First-principles data

NaLaVO4 (space group P4/nmm) by r2SCAN meta-GGA => maximum spin magnetic moment on a single atom 0.940 μ_B
KTi2TaO6 (space group P4mm), at 5 GPa by HSE03 (remark: not the ground state) => maximum spin magnetic moment on a single atom 1.220 μ_B
Pd2V4O9F2 (space group C2/m) by r2SCAN meta-GGA => maximum spin magnetic moment on a single atom 1.250 μ_B
Mg2VFeO5 (space group C2) by PBE+U => maximum spin magnetic moment on a single atom 4.240 μ_B
LiMn2O2F3 (space group Cmcm) by r2SCAN meta-GGA => maximum spin magnetic moment on a single atom 3.740 μ_B
Li8VO6 (space group R-3) by DFT (PBEsol) => maximum spin magnetic moment on a single atom 0.958 μ_B
CdMnSe2 (space group P3m1) by HSE03 (remark: not the ground state) => maximum spin magnetic moment on a single atom 4.504 μ_B
EuLi2Ag3 (space group Cmmm) by LDA (VWN) => maximum spin magnetic moment on a single atom 6.762 μ_B
Bi2FeAlO6 (space group Pmm2), -1% biaxial strain in the (001) plane by rev-vdW-DF2 (remark: not the ground state) => maximum spin magnetic moment on a single atom 3.892 μ_B, strain energy Es 2.215 meV per atom, average of the two in-plane principal stresses (tension taken as positive) -2.654 GPa
V9CrFe2Ga4 (space group Pm) by DFT (PBE) => maximum spin magnetic moment on a single atom 0.000 μ_B
FeNi3Zn3O8 (space group R-3m) by r2SCAN meta-GGA => maximum spin magnetic moment on a single atom 3.600 μ_B
Mn2AsCl (space group P4mm) by TPSS => maximum spin magnetic moment on a single atom 3.654 μ_B
Pd2NiCd (space group Pmm2), spins alternating (001) planes by DFT-LDA => maximum spin magnetic moment on a single atom 0.279 μ_B, total energy minus that of the run with ferromagnetic starting moments 0.77 meV per Ni atom
Mg2RuMnO6 (space group P2_1/c) by PBE+U => maximum spin magnetic moment on a single atom 3.760 μ_B
spinel MnRh2O4 by r2SCAN meta-GGA => maximum spin magnetic moment on a single atom 4.430 μ_B
V2Bi2Al2O9 (space group Pbam) by r2SCAN meta-GGA => maximum spin magnetic moment on a single atom 1.770 μ_B
Cs2RbVF7 (space group P4/mbm) by r2SCAN meta-GGA => maximum spin magnetic moment on a single atom 0.960 μ_B
magnesiochromite (magnesium chromite) by DFT-LDA (remark: not the ground state) => maximum spin magnetic moment on a single atom 3.058 μ_B [observed: ordered moment 2.63 μB (for Cr, 4.2 K)]
ordered MnS0.5Se0.5 (space group P4mm) by HSE06 hybrid DFT => maximum spin magnetic moment on a single atom 4.043 μ_B
Cs2SrCo2F8 (space group R-3m) by PBE+U => maximum spin magnetic moment on a single atom 2.740 μ_B
Mg3RhFeO6 (space group C2/c) by PBE+U => maximum spin magnetic moment on a single atom 4.140 μ_B
NiO (space group R-3m), -1.5% uniaxial strain along [11-20] by DFT (PBEsol) => maximum spin magnetic moment on a single atom 1.259 μ_B, strain energy Es 1.134 meV per atom, tension-positive uniaxial stress -2.661 GPa [observed: unstrained NiO (NaCl type, rhombohedrally distorted, R-3m): ordered moment 1.8 μB (for Ni)]
LuMn4P12 (space group Im-3) by DFT (PBE) => maximum spin magnetic moment on a single atom 1.310 μ_B
CdNi2Cl6, isolated sheet by vdW-DF2 => maximum spin magnetic moment on a single atom 1.483 μ_B